First-principles data

Zn₅S₂Se₂Te [R3m], +2.4% (101̄0) biaxial strain; PET-MAD-S 1.6 (machine-learned potential); V/N 23 Å³ per atom
ScIn2AlO6 [R3]; GGA-PBE (remark: doubtful); harmonic mean of the directional hole effective masses 2.215 m₀
NbW [Cmmm], under 12 GPa; PET-OMat-S (machine-learned potential); V/N 16 Å³ per atom
AlTaO₄ [Cmmm]; GGA-PBE (remark: doubtful: it includes the strain energy of another functional's geometry); enthalpy of formation -2.8 eV per atom